{"compound": "Cd3ZnS4", "space_group": "P3m1", "method": "Stillinger-Weber (force field)", "volume per atom [Å3/atom]": 23.4}
{"compound": "tetragonal ordered SrHf0.5Ti0.5O3", "space_group": "#123", "system": "+2% uniaxial strain along [100]", "method": "LDA", "hole effective mass mh* harmonically averaged over directions [mₑ]": 1.260}
{"compound": "trigonal CNNb2", "space_group": "#164", "system": "P-3m1 order with 8% unlike pairs", "method": "GGA-PBEsol", "N(E) within ~0.4 eV of EF [states/eV per atom]": 0.390}
{"compound": "ZnAl2GeO6", "space_group": "P-6m2", "method": "r²SCAN+D3(BJ)", "unit-cell parameter a [Å]": 3.121, "c-axis length [Å]": 12.15, "crystallographic density Dx [g/cm^3]": 4.665, "mean nearest-neighbour distance [Å]": 1.843, "shortest bond length from O to its first coordination sphere [Å]": 1.802, "longest center-to-vertex distance in the O coordination polyhedron [Å]": 1.898}